Computed values

| Compound | Space group | System | Functional | Remark | Result |
|---|---|---|---|---|---|
| Ni-on-Ru substitutional defect at a CsCl-type RuAl Σ5 (310)[001] symmetric tilt CSL boundary | - | solute coverage 1.18 atoms/nm² | r2SCAN | the solute's site lies off the boundary plane | shortest nickel-aluminum distance 2.55 Å; shortest nickel-ruthenium distance 2.94 Å; Bader charge on the nickel solute -0.99 e; Δδ_n (normal expansion, relative to clean GB) 0.00 Å |
| Σ5 (210) symmetric tilt grain boundary about the [001] axis in L12 Al3Sc, with Ni substituting for Al | - | solute coverage 2.68 atoms/nm² | r2SCAN | - | shortest nickel-aluminum distance 2.37 Å; Δδ_n (normal expansion, relative to clean GB) -0.30 Å |
| nickel monoaluminide (NiAl) | Pm-3m, No. 221 | under equibiaxial tensile strain in the (100) plane, relaxed along the normal | r2SCAN | past the first instability in r2SCAN | smallest nickel–aluminum separation at maximum stress between atoms that were neighbours at zero strain 2.81 Å; d_max(Ni–Al) at peak stress over pairs that are neighbors at zero strain 2.81 Å |